DFT results

* CaSrN12 (F222): rev-vdW-DF2 (remark: doubtful) hole effective mass (harmonic mean over directions) 6.349 m0